Computed values

[PBEsol on HSE06 geometries] zinc-blende GaP in F-43m, N on P's site next to S on P's site, charge 0, spin 1/2, about Cs symmetry, nucleus: S with 4 Ga at 2.40 to 2.59 Å, part of the defect, 2.59 Å from the atom with the most spin (remark: this charge is never the stable one; the isotropic part lacks core polarization): A_iso(³³S) = 70.2 MHz, anisotropic ³³S hyperfine parameter b (A∥ = a + 2b) = 1.82 MHz
[RPBE on r²SCAN geometries] Ni2Si in Pnma, Mo_i (remark: not checked against measurements; it pushes an atom of Ni off its site): Mo defect formation energy (reference: elemental bulk Mo) = 3.37 eV
[DD-PBE0 on HSE06 geometries] monoclinic ZrO2 in P21/c, Si on Zr's site next to a vacancy of O, charge +1, spin 1/2, on the O site with 3 Zr at a mean 2.09 Å, about C1 symmetry, nucleus: Zr with 6 O at 2.04 to 2.35 Å, 3.82 Å from the atom with the most spin (remark: not checked against measurements; this charge is never the stable one): ⁹¹Zr nuclear quadrupole coupling constant (NQCC) = -59.6 MHz
[harmonic transition-state theory on optB88-vdW//rev-vdW-DF2] reaction Si3H8* → SiH3SiHSiH3* + H* on Si-terminated MnP-type RhSi(011) (axes b < a < c) precovered with 4.4 CH2CHCH2 per nm², slab area 1.58 × 10⁻¹⁴ cm² per cell (remark: the same calculation in rev-vdW-DF2 missed its lab check on clean surfaces' barriers; the saddle has no imaginary mode on a rigid slab; the barrier may be too low, as DFT didn't follow the whole path): log10 of the forward rate constant in s⁻¹ at 200 °C = -3.6, log10 of the forward rate constant in s⁻¹ at 300 °C = -1.0, log10 of the forward rate constant in s⁻¹ at 400 °C = 0.9, log10 of the unblocked reaction probability per gas-surface encounter at 300 °C (no blocking by the layer) = -12.6
[rev-vdW-DF2] pristine Ir(111), ordered monolayer of the sulfonic acid C12H26O3S (R-SO3H → RSO3* + ½ H2, R = dodecyl), molecules packed at 3.93 per nm², 1 to a cell (remark: this kind of calculation missed its lab check): adlayer thickness from the outermost atom of the uncoated surface to that of the adsorbates, disregarding hydrogen = 13.9 Å
[DFT (r2SCAN)] amorphous phase of In-Ga-Zn-O with 2:1:3 cation stoichiometry, Zn atom (bonded to 4 O; to 5 O without the defect; 2.30 Å from the defect) at an O vacancy (charge +2; the missing O was bonded to 1 Ga and 3 Zn; nearest metals Zn at 2.3 Å, Zn at 2.4 Å, Zn at 2.6 Å, Ga at 3.0 Å and Zn at 3.4 Å) (remark: such values missed their lab check; a learned potential made the glass): QCC C_Q for Zn-67 = -16.0 MHz, quadrupole asymmetry parameter η = 0.30
[r²SCAN+rVV10//rev-vdW-DF2] surface step H2O* + O* → 2 OH* on the Rh(111) surface at a preadsorbed O coverage of 11.9 nm⁻², slab area 1.01 × 10⁻¹⁴ cm² per cell (remark: not checked against measurements; the slab's lower magnetic state isn't used): ΔE of reaction with adsorbates at infinite separation = 0.86 eV
[r²SCAN+rVV10] polar orthorhombic Hf0.5Zr0.5O2 (space group 29) with a cation-site Ce fraction of 12.5%, (111) film, +2% biaxial strain, Hf14Zr14Ce4O64 SQS cell, homogeneous polarization switching via the tetragonal phase (remark: this method missed its lab check; real films switch at far lower fields): homogeneous-switching coercive field from the path's steepest slope, forward = 8.2 MV/cm, ideal coercive field from the steepest point of the switching energy profile, backward = 7.5 MV/cm
[rev-vdW-DF2] α-cristobalite SiO2(101) with 4.9 single silanols per nm², band of the O-H stretch of weakly hydrogen-bonded OH bonded to Si (the higher in wavenumber of 2 such; 2 modes per cell) at the reacting site after the step O-MoOCl3* + H → O-MoOCl2* + HCl (earlier: MoOCl4 binds at O-H and loses Cl as HCl), 1.6 nm² cell (remark: not checked against measurements; the product may have lower forms): IR band intensity per simulation cell (electric field along the surface normal) = 21 km/mol
[DFT (r2SCAN)] W2C in P-31m, Sn on W's site: Bader charge on Sn = 0.84 e, local magnetic moment on Sn = 0 μB, relaxation volume = 5.1 Å³, nearest Sn–C separation = 2.26 Å, nearest Sn–W separation = 2.84 Å
[rev-vdW-DF2] CH3CH* fragmentation step giving CH3* + CH* on a Ti5Si3(0001) slab with an Si/Ti mixed termination (remark: this method missed its lab check; the program warned about an electronic state): barrier height from the adsorbed reactant to the transition state = 1.22 eV
[HSE06 ΔSCF on r²SCAN+rVV10 geometries] hydroxylated monoclinic HfO2(-111), with 2.3 terminal OH and 2.3 bridging OH per nm², C atom (in C6H15O3Ti; bonded to 3 H and C; one of 4 alike) of the adsorbed product of the step O-Ti(OiPr)3* + H2O → O-Ti(OH)(OiPr)2* + iPrOH (earlier: Ti(OiPr)4 binds at O-H and loses OiPr as iPrOH), coverage 0.76 per nm² (remark: not checked against measurements; the product may have lower forms): core-level C 1s binding-energy shift (relative to C bonded to 3 H and C in gaseous Ti(OiPr)4) = -0.38 eV